Simulation summary

Crystal & Symmetry & Case & Theory & Result \\
\hline
Co4PdNi & P3m1 & (11-20) surface, 6.3 Å film & DFT (PBEsol) & average distance from each atom to its closest neighbor 2.389 Å; slab thickness between the outermost nuclei 5.566 Å; min. internuclear distance 2.337 Å \\
tetragonal Ti$_5$MoRu$_4$ & P4/mmm, tetragonal & - & DFT (PBEsol) & compression modulus 222 GPa \\